Simulation summary

Calculations on cryolite-type Na₃MnF₆ with r2SCAN+U yield an onset of opposite-spin states below the top of the valence band of 2.19 eV and an onset of opposite-spin states above the bottom of the conduction band of 2.09 eV.
With r2SCAN+U, we obtain for LaTi₆O₁₂ in Cm an onset of opposite-spin states below the top of the valence band of 2.98 eV and an onset of opposite-spin states above the bottom of the conduction band of 0.14 eV.
With r2SCAN+U, we obtain for CrNbVO₆ in P4₂nm an onset of opposite-spin states below the top of the valence band of 0.75 eV and an onset of opposite-spin states above the bottom of the conduction band of 0.84 eV.
With r2SCAN+U+rVV10, we obtain for K₆FeBr₈ in I4/mmm an onset of opposite-spin states below the top of the valence band of 0.39 eV and an onset of opposite-spin states above the bottom of the conduction band of 0.60 eV.
With r2SCAN+U, we obtain for Ba7CuFe6F34 in C2/m an onset of opposite-spin states below the top of the valence band of 0.53 eV and an onset of opposite-spin states above the bottom of the conduction band of 0.25 eV.
Calculations on SrMnF6 in R-3m with r2SCAN+U yield an onset of opposite-spin states below the top of the valence band of 0.06 eV and an onset of opposite-spin states above the bottom of the conduction band of 0.68 eV.
With r2SCAN+U, we obtain for Co2Fe3Nb(PO4)6 in R3 an onset of opposite-spin states below the top of the valence band of 0.11 eV and an onset of opposite-spin states above the bottom of the conduction band of 0.19 eV.
With r2SCAN+U, we obtain for Cs₃Mg₂PuBr₉ in P3̄m1 an onset of opposite-spin states below the top of the valence band of 3.83 eV and an onset of opposite-spin states above the bottom of the conduction band of 0.19 eV.
With r2SCAN+U, we obtain for rutile VO₂ in P4₂/mnm an onset of opposite-spin states below the top of the valence band of 0.85 eV and an onset of opposite-spin states above the bottom of the conduction band of 0.92 eV.
Calculations on K₂UCl₆ in P1̄ with r2SCAN+U yield an onset of opposite-spin states below the top of the valence band of 1.49 eV and an onset of opposite-spin states above the bottom of the conduction band of 0.92 eV.
With r²SCAN, we obtain for BaCa₂F₇ in C2/m an onset of opposite-spin states below the top of the valence band of 0.19 eV and an onset of opposite-spin states above the bottom of the conduction band of 7.81 eV.
With r2SCAN+rVV10, we obtain for RbGaPaBr₆ in P3̄1c an onset of opposite-spin states below the top of the valence band of 1.44 eV and an onset of opposite-spin states above the bottom of the conduction band of 0.40 eV.
With r²SCAN, we obtain for Cs₃Re₄O₄(PO₄)₃ in P4̄3m an onset of opposite-spin states below the top of the valence band of 1.57 eV and an onset of opposite-spin states above the bottom of the conduction band of 0.35 eV.
Calculations on Sr3MgIrO6 in R-3c with r²SCAN yield an onset of opposite-spin states below the top of the valence band of 0.22 eV and an onset of opposite-spin states above the bottom of the conduction band of 3.04 eV.
With r2SCAN+U, we obtain for Ni3V2O8 in Cmce an onset of opposite-spin states below the top of the valence band of 0.12 eV and an onset of opposite-spin states above the bottom of the conduction band of 0.03 eV.
With r2SCAN+U, we obtain for Mn(SO₄)₂ in R3 an onset of opposite-spin states below the top of the valence band of 0.13 eV and an onset of opposite-spin states above the bottom of the conduction band of 1.87 eV.
Calculations on K₃AgPu₂S₆ in C2/m with r2SCAN+rVV10 yield an onset of opposite-spin states below the top of the valence band of 0.33 eV and an onset of opposite-spin states above the bottom of the conduction band of 1.31 eV.
Calculations on Na₃CrNp₂S₆ in C2/m with r²SCAN yield an onset of opposite-spin states below the top of the valence band of 2.00 eV and an onset of opposite-spin states above the bottom of the conduction band of 0.85 eV.
Calculations on Cs₂RbVF₆ in R3̄m with r2SCAN+U yield an onset of opposite-spin states below the top of the valence band of 3.58 eV and an onset of opposite-spin states above the bottom of the conduction band of 1.22 eV.
With r2SCAN+U, we obtain for Tl₂PuO₂F₄ in C2/m an onset of opposite-spin states below the top of the valence band of 0.05 eV and an onset of opposite-spin states above the bottom of the conduction band of 0.36 eV.
Calculations on KPaVO5 in C2/c with r²SCAN yield an onset of opposite-spin states below the top of the valence band of 2.92 eV and an onset of opposite-spin states above the bottom of the conduction band of 0.52 eV.
With r²SCAN, we obtain for Li₂SrPaF₈ in I4̄ an onset of opposite-spin states below the top of the valence band of 5.37 eV and an onset of opposite-spin states above the bottom of the conduction band of 0.65 eV.
With r2SCAN+U+rVV10, we obtain for CsTl2CrCl6 in P21/c an onset of opposite-spin states below the top of the valence band of 0.15 eV and an onset of opposite-spin states above the bottom of the conduction band of 1.15 eV.
With r2SCAN+U+rVV10, we obtain for CrI₂Br in C2/m an onset of opposite-spin states below the top of the valence band of 0.15 eV and an onset of opposite-spin states above the bottom of the conduction band of 1.52 eV.
Calculations on LiEuMo₂O₈ in P2/c with r²SCAN yield an onset of opposite-spin states below the top of the valence band of 0.38 eV and an onset of opposite-spin states above the bottom of the conduction band of 2.54 eV.
Calculations on CaNiIO6 in P312 with r²SCAN yield an onset of opposite-spin states below the top of the valence band of 0.77 eV and an onset of opposite-spin states above the bottom of the conduction band of 1.00 eV.
With r2SCAN+U, we obtain for Cs₅Fe₃O₆ in P2₁2₁2₁ an onset of opposite-spin states below the top of the valence band of 0.07 eV and an onset of opposite-spin states above the bottom of the conduction band of 0.29 eV.
With r2SCAN+U, we obtain for TlPbCeBr₆ in P3̄1c an onset of opposite-spin states below the top of the valence band of 0.68 eV and an onset of opposite-spin states above the bottom of the conduction band of 0.84 eV.
Calculations on Tl₃VCl₆ in P2₁/c with r2SCAN+U+rVV10 yield an onset of opposite-spin states below the top of the valence band of 0.53 eV and an onset of opposite-spin states above the bottom of the conduction band of 1.12 eV.
With r2SCAN+rVV10, we obtain for Na₄UPu₃Se₈ in R3̄m an onset of opposite-spin states below the top of the valence band of 1.90 eV and an onset of opposite-spin states above the bottom of the conduction band of 0.96 eV.
With r2SCAN+U, we obtain for TlIn₂UI₆ in R3 an onset of opposite-spin states below the top of the valence band of 0.55 eV and an onset of opposite-spin states above the bottom of the conduction band of 0.38 eV.
With r2SCAN+U, we obtain for Fr₂KMnF₆ in I4/mmm an onset of opposite-spin states below the top of the valence band of 1.89 eV and an onset of opposite-spin states above the bottom of the conduction band of 2.08 eV.